DFT results

compound	system	theory	remark	minimum He ion energy to give the threshold recoil [eV]	minimum Ne ion energy to give the threshold recoil [eV]	minimum Ar ion energy to give the threshold recoil [eV]	minimum Kr ion energy to give the threshold recoil [eV]	minimum Xe ion energy to give the threshold recoil [eV]	minimum electron energy to give the threshold recoil [keV]
amorphous HfO2 with 6.7 OH per nm², then modified (OH replaced by Br: 3.3 per nm²)	recoil ejection of Hf from the surface, kick along the outward normal to the Hf atom, which has 5 Hf-O and 2 Hf-Br bonds to the surface and lies 3.55 Å below the highest atom, 1.19 nm² cell at 0 K	r2SCAN molecular dynamics	not checked against measurements; may be off, as the trajectory didn't conserve energy well; it probably has to squeeze past another atom; a learned potential made the glass; from the kinematics of one elastic head-on hit from behind, so not a sputtering threshold	249	58.6	35.8	24.6	21.9	918